Computed values

r²SCAN predicts that an O atom (bonded to 2 In and 1 Ga; 2.60 Å from the defect) at an O vacancy (charge 0; the missing O was bonded to 3 In and 1 Zn; nearest metals In at 1.7 Å, Zn at 1.7 Å, In at 2.3 Å, In at 2.6 Å and Ga at 3.6 Å) in amorphous InGaZnO4 (remark: not checked against measurements; a learned potential made the glass; with the core hole its sign may differ) has a ΔE_B(O 1s, initial state) with respect to the pristine-film O average of -0.34 eV and an initial-state contribution to the O 1s binding energy shift, referenced to the same atom with no defect present of 0.03 eV.
r²SCAN gives an O atom (bonded to 4 In; 2.96 Å from the defect) at interstitial H (charge +1; as a hydroxyl; nearest metals In at 2.4 Å, In at 2.4 Å, In at 2.8 Å, In at 2.9 Å and In at 3.3 Å) in amorphous In2O3 (remark: not checked against measurements; a learned potential made the glass; without the cell's charged background, about 0.2 eV higher per unit of positive charge; with the core hole its sign may differ) a ΔE_B(O 1s, initial state) with respect to the pristine-film O average of -0.14 eV and an initial-state contribution to the O 1s binding energy shift, referenced to the same atom with no defect present of 0.11 eV.
r²SCAN predicts that an O atom (of a hydroxyl; neighbours In at 2.11 Å (which has 6 O), In at 2.13 Å (6 O); H at 0.973 Å; 0.97 Å from the defect) at interstitial H (charge +1; as a hydroxyl; nearest metals In at 2.6 Å, In at 2.6 Å, Ga at 2.7 Å, In at 3.1 Å and Zn at 3.2 Å) in amorphous multicomponent oxide with In, Ga and Zn cations in a mole ratio of 10:1:1 (remark: not checked against measurements; a learned potential made the glass; without the cell's charged background, about 0.2 eV higher per unit of positive charge; with the core hole its sign may differ) has a ΔE_B(O 1s, initial state) with respect to the pristine-film O average of 1.20 eV and an initial-state contribution to the O 1s binding energy shift, referenced to the same atom with no defect present of 1.43 eV.
r²SCAN predicts that an O atom (bonded to 3 In and 2 Zn; to 3 In and 1 Zn without the defect; 2.72 Å from the defect) at interstitial H (charge -1; as H on metal; nearest metals In at 1.8 Å, Ga at 2.4 Å, Zn at 2.6 Å, Zn at 2.7 Å and Ga at 3.3 Å) in amorphous multicomponent oxide with In, Ga and Zn cations in a mole ratio of 1:1:4 (remark: not checked against measurements; a learned potential made the glass; usually not the lowest form at this charge; without the cell's charged background, about 0.2 eV higher per unit of positive charge; with the core hole its sign may differ) has a ΔE_B(O 1s, initial state) with respect to the pristine-film O average of -0.18 eV and an initial-state contribution to the O 1s binding energy shift, referenced to the same atom with no defect present of -0.24 eV.
r²SCAN predicts that an O atom (bonded to 3 In and 1 Zn; 2.61 Å from the defect) at interstitial H (charge -1; as H on metal; nearest metals In at 1.9 Å, In at 1.9 Å, In at 2.1 Å, In at 3.0 Å and In at 3.2 Å) in In-Zn-O in the amorphous phase (In:Zn at. ratio 5:1) (remark: not checked against measurements; a learned potential made the glass; usually not the lowest form at this charge; without the cell's charged background, about 0.2 eV higher per unit of positive charge; with the core hole its sign may differ) has a ΔE_B(O 1s, initial state) with respect to the pristine-film O average of 0.33 eV and an initial-state contribution to the O 1s binding energy shift, referenced to the same atom with no defect present of 0.02 eV.
r²SCAN predicts that an O atom (neighbours Zn at 1.96 Å (which has 4 O), Zn at 2.03 Å (4 O), Zn at 2.05 Å (4 O), Zn at 2.10 Å (4 O)) in amorphous Ga-Zn oxide (Ga:Zn = 1:5) (defect-free, quenched sample 2) (remark: not checked against measurements; a learned potential made the glass) has a ΔE_B(O 1s, initial state) with respect to the pristine-film O average of 0.01 eV.
r²SCAN predicts that an O atom (neighbours Zn at 1.88 Å (which has 3 O), Zn at 1.93 Å (5 O), Zn at 1.94 Å (4 O); 3.32 Å from the defect) at an O vacancy (charge 0; the missing O was bonded to 2 In and 2 Zn; nearest metals Zn at 1.7 Å, In at 2.0 Å, In at 2.1 Å, Zn at 2.4 Å and In at 3.2 Å) in amorphous In-Ga-Zn oxide (In:Ga:Zn = 1:1:2) (remark: not checked against measurements; a learned potential made the glass; with the core hole its sign may differ) has a ΔE_B(O 1s, initial state) with respect to the pristine-film O average of -0.95 eV and an initial-state contribution to the O 1s binding energy shift, referenced to the same atom with no defect present of -0.95 eV.
r²SCAN predicts that an O atom (neighbours Ga at 1.84 Å (which has 5 O), Ga at 1.88 Å (5 O), Ga at 1.95 Å (4 O); 2.47 Å from the defect) at an O vacancy holding one H (charge -1; as H on metal; the missing O was bonded to 3 Ga; nearest metals Ga at 2.1 Å, Ga at 2.2 Å, Ga at 2.3 Å, Ga at 3.1 Å and Ga at 3.7 Å) in In-Ga-O in the amorphous phase (In:Ga at. ratio 1:5) (remark: not checked against measurements; a learned potential made the glass; metals trap two of the electrons, and in HSE06 such forms are almost never as stable as charge +1; includes a lasting rearrangement of the glass; without the cell's charged background, about 0.2 eV higher per unit of positive charge; with the core hole its sign may differ) has a ΔE_B(O 1s, initial state) with respect to the pristine-film O average of -0.07 eV and an initial-state contribution to the O 1s binding energy shift, referenced to the same atom with no defect present of -0.65 eV.
r²SCAN predicts that an O atom (bonded to 1 In and 2 Ga; 2.92 Å from the defect) at interstitial H (charge -1; as a hydroxyl; nearest metals Ga at 2.4 Å, In at 2.6 Å, Ga at 2.9 Å, Ga at 3.0 Å and Ga at 3.1 Å) in In-Ga-O in the amorphous phase (In:Ga at. ratio 1:1) (remark: not checked against measurements; a learned potential made the glass; metals trap two of the electrons, and in HSE06 such forms are almost never as stable as charge +1; includes a lasting rearrangement of the glass; without the cell's charged background, about 0.2 eV higher per unit of positive charge; with the core hole its sign may differ) has a ΔE_B(O 1s, initial state) with respect to the pristine-film O average of 0.15 eV and an initial-state contribution to the O 1s binding energy shift, referenced to the same atom with no defect present of 0.05 eV.
r²SCAN predicts that an O atom (bonded to 3 In; 2.68 Å from the defect) at an O vacancy (charge 0; the missing O was bonded to 3 In; nearest metals In at 1.5 Å, In at 1.9 Å, In at 2.9 Å, In at 3.5 Å and In at 3.7 Å) in amorphous multicomponent oxide with In, Ga and Zn cations in a mole ratio of 4:1:1 (remark: not checked against measurements; a learned potential made the glass; the structure isn't a minimum in HSE06; with the core hole its sign may differ) has a ΔE_B(O 1s, initial state) with respect to the pristine-film O average of -0.12 eV and an initial-state contribution to the O 1s binding energy shift, referenced to the same atom with no defect present of 0.11 eV.
r²SCAN gives an O atom (bonded to 2 In, 1 Ga and 1 Zn; 2.64 Å from the defect) at an O vacancy holding one H (charge +1; as H on metal; the missing O was bonded to 3 In and 1 Ga; nearest metals Ga at 1.7 Å, In at 2.3 Å, In at 2.6 Å, In at 2.7 Å and In at 3.3 Å) in amorphous multicomponent oxide with In, Ga and Zn cations in a mole ratio of 3:1:1 (remark: not checked against measurements; a learned potential made the glass; without the cell's charged background, about 0.2 eV higher per unit of positive charge; with the core hole its sign may differ) a ΔE_B(O 1s, initial state) with respect to the pristine-film O average of 0.19 eV and an initial-state contribution to the O 1s binding energy shift, referenced to the same atom with no defect present of 0.01 eV.
r²SCAN gives an O atom (bonded to 1 In and 2 Ga; 2.14 Å from the defect) at an O vacancy holding two H (charge +2; as one H on metal and a hydroxyl; the missing O was bonded to 2 Ga and 1 Zn; nearest metals Ga at 1.9 Å, Ga at 2.0 Å, Zn at 2.9 Å, Ga at 3.3 Å and Ga at 3.3 Å) in amorphous multicomponent oxide with In, Ga and Zn cations in a mole ratio of 1:3:2 (remark: not checked against measurements; a learned potential made the glass; without the cell's charged background, about 0.2 eV higher per unit of positive charge; with the core hole its sign may differ) a ΔE_B(O 1s, initial state) with respect to the pristine-film O average of 0.58 eV and an initial-state contribution to the O 1s binding energy shift, referenced to the same atom with no defect present of 0.43 eV.